Simulation summary

clean (110) surface of tungsten, reaction HfCp(NMe2)3 → Hf(C5H5)(NMe2)2* + NMe2* (HfCp(NMe2)3 = (cyclopentadienyl)tris(dimethylamido)hafnium) at a full inhibitor layer of butyl(dimethylamino)dimethylsilane (bound by SiMe2(nBu)(NMe2) → SiC8H20N* + ½ H2; 2.0 per nm²), less one molecule per cell,, 1.48 nm² cell
functional: rev-vdW-DF2//r2SCAN+rVV10
remark: not checked against measurements; from a constrained structure, not a true saddle; the top may be a constrained point on the way into the layer
apparent activation energy relative to the separated reactants: 0.08 eV
surface reaction barrier starting from the adsorbed state: 0.90 eV
shift of the transition-state energy by the inhibitor, inhibited less uninhibited surface, each at its best site: 2.46 eV

bare Ru(0001), reaction [C4H9S]* + Ru(EtCp)(dmpd) → dmpd* + [C4H9S]Ru(EtCp) (Ru(EtCp)(dmpd) = (2,4-dimethylpentadienyl)(ethylcyclopentadienyl)ruthenium) at a full inhibitor layer of butanethiol (bound by BuSH → C4H9S* + ½ H2; 5.7 per nm²), 1.57 nm² cell
functional: rev-vdW-DF2//r2SCAN+rVV10
remark: not checked against measurements; from a constrained structure, not a true saddle
apparent activation energy relative to the separated reactants: 7.01 eV
surface reaction barrier starting from the adsorbed state: 7.45 eV

amorphous SiO2 with 4.1 OH per 100 Å² of surface, reaction O-H* + HfCp2Cl2 → O-Hf(C5H5)Cl2* + CpH (HfCp2Cl2 = dichlorobis(cyclopentadienyl)hafnium) at a full inhibitor layer of bis(dimethylamino)dimethylsilane (bound by SiMe2(NMe2)2 + H* → SiC4H12N* + C2H7N; 2.1 per nm²), less one molecule per cell,, 1.45 nm² cell
functional: optB88-vdW//r2SCAN+rVV10
remark: not checked against measurements; one patch of a glass that a learned potential made; the reference layer relaxed to a lower form; the slab has a lower form
apparent activation energy relative to the separated reactants: 0.33 eV
surface reaction barrier starting from the adsorbed state: 1.45 eV
shift of the transition-state energy by the inhibitor, inhibited less uninhibited surface, each at its best site: 0.42 eV
reaction energy before product desorption, relative to the separated reactants: -1.30 eV
net reaction energy with reactants and products at infinite separation: -0.72 eV

bare Mo(110), reaction [C4H9S]* + Mo(PhEt)2 → [C4H9S]Mo(PhEt)* + PhEt (Mo(PhEt)2 = bis(ethylbenzene)molybdenum) at a full inhibitor layer of butanethiol (bound by BuSH → C4H9S* + ½ H2; 5.9 per nm²), less one molecule per cell,, 1.54 nm² cell
functional: optB88-vdW//r2SCAN+rVV10
remark: not checked against measurements; a structure isn't fully relaxed; from a constrained structure, not a true saddle; its electronic state is in doubt
apparent activation energy relative to the separated reactants: 4.56 eV

amorphous Ta2O5 with 4.7 OH per 100 Å² of surface, reaction O-H* + Ru(EtCp)2 → O-Ru(EtCp)* + EtCpH (Ru(EtCp)2 = bis(ethylcyclopentadienyl)ruthenium) at a full inhibitor layer of (dimethylamino)trimethylsilane (bound by SiMe3(NMe2) + H* → SiC3H9* + C2H7N; 3.9 per nm²), less one molecule per cell,, 1.27 nm² cell
functional: r2SCAN+rVV10
remark: not checked against measurements; one patch of a glass that a learned potential made; the slab has a lower form
apparent activation energy relative to the separated reactants: 1.83 eV
shift of the transition-state energy by the inhibitor, inhibited less uninhibited surface, each at its best site: 1.70 eV
reaction energy before product desorption, relative to the separated reactants: 1.15 eV
net reaction energy with reactants and products at infinite separation: 2.00 eV

a-Si3N4 with 4.3 NH2/nm² and 4.3 NH/nm², reaction N-H* + HfCl4 → N-HfCl3* + HCl at a full inhibitor layer of 1,2,4-triazole (bound by triazole + NH2* → C2H2N3* + NH3; 3.4 per nm²), less one molecule per cell,, 1.16 nm² cell
functional: rev-vdW-DF2//r2SCAN+rVV10
remark: not checked against measurements; an unconfirmed saddle; its edge-sharing tetrahedra may be unusually reactive; one patch of a glass that a learned potential made; the slab has a lower form
apparent activation energy relative to the separated reactants: 0.51 eV
surface reaction barrier starting from the adsorbed state: 2.31 eV
shift of the transition-state energy by the inhibitor, inhibited less uninhibited surface, each at its best site: 1.58 eV

bare Co(0001), reaction [C6H5N]H* + MoO2Cl2 → [C6H5N]MoO2Cl* + HCl at a full inhibitor layer of aniline (bound by aniline → C6H6N* + ½ H2; 2.0 per nm²), 1.47 nm² cell
functional: rev-vdW-DF2//r2SCAN+rVV10
remark: not checked against measurements; from a constrained structure, not a true saddle
apparent activation energy relative to the separated reactants: -0.59 eV
surface reaction barrier starting from the adsorbed state: 0.76 eV

amorphous HfO2 with 6.7 OH per 100 Å² of surface, reaction O-H* + Hf(MeCp)2Me2 → O-Hf(MeCp)Me2* + MeCpH (Hf(MeCp)2Me2 = dimethylbis(methylcyclopentadienyl)hafnium) at a full inhibitor layer of butanethiol (bound by BuSH + OH* → C4H9S* + H2O; 3.3 per nm²), 1.19 nm² cell
functional: HSE06-D3(BJ)//r2SCAN+rVV10
remark: not checked against measurements; a higher saddle may lie on the way; a surface atom is drawn up, over an unknown barrier; an unconfirmed saddle; one patch of a glass that a learned potential made
apparent activation energy relative to the separated reactants: 2.23 eV
surface reaction barrier starting from the adsorbed state: 3.08 eV
shift of the transition-state energy by the inhibitor, inhibited less uninhibited surface, each at its best site: 2.40 eV